With r²SCAN+rVV10, we obtain for a vacuum-separated ZrO2 (100) slab containing 8 cation planes and constructed from the tetragonal structure (space group P42/nmc) (Miller indices based on a 3.6 × 3.6 × 5.2 Å unit cell, each surface carrying 3 extra O in peroxide form per 37 Å² cell) (remark: not checked against measurements; it may have no barrier to the lower form; only metastable) an average cation Bader charge in cation layer 1 (counted from the surface with the higher vacuum level) of 2.62 e, an average cation Bader charge in cation layer 2 (counted from the surface with the higher vacuum level) of 2.70 e, an average cation Bader charge in cation layer 3 (counted from the surface with the higher vacuum level) of 2.69 e, an average cation Bader charge in cation layer 4 (counted from the surface with the higher vacuum level) of 2.69 e, an average cation Bader charge in cation layer 5 (counted from the surface with the higher vacuum level) of 2.69 e and an average cation Bader charge in cation layer 6 (counted from the surface with the higher vacuum level) of 2.70 e.